Computed values

harmonic transition-state theory on RPBE//rev-vdW-DF2 gives decomposition of surface-bound SiH3OC(CH3)(CHC(CH3)(O)) to adsorbed acetylacetonate and adsorbed SiH3 on ruthenium (0001) (acac: acetylacetonate) (remark: it probably has a faster way to split; only an estimate, as no saddle converged; a reactant or product has no intact minimum) a log10(k_rev/s⁻¹) at 300 °C, per site at unit coverages of 4.5.
HSE06 on r²SCAN geometries gives an O atom (bonded to 2 In and 1 Ga; 3.93 Å from the defect) at an O vacancy (charge 0; the missing O was bonded to 1 In, 1 Ga and 1 Zn; nearest metals Ga at 1.4 Å, In at 1.8 Å, Zn at 2.4 Å, Zn at 3.2 Å and Zn at 3.3 Å) in amorphous In-Ga-Zn oxide (In:Ga:Zn = 1:1:2) (remark: such values missed their lab check; a learned potential made the glass) a C_Q (e²qQ/h) of ¹⁷O of 5.81 MHz.